MS-PBEl gives Nb₃Ni₄Pt₄Ta [#25] (remark: doubtful: it includes the strain energy of another functional's geometry) a formation energy referenced to the Pmmn phases of NbNiPt and TaNiPt of 0.217 meV/atom.
r2SCAN predicts that TaNbNi2Pt2 [Pmm2] (remark: doubtful: it includes the strain energy of another functional's geometry) has a formation energy referenced to the Pmmn phases of NbNiPt and TaNiPt of 1.944 meV/atom.